With r2SCAN meta-GGA, we obtain for ScMgIr4 [F-43m] a Sc-3d N(EF) per eV per Sc atom of 0.48 and an Ir-5d N(EF) per eV per Ir atom of 1.07.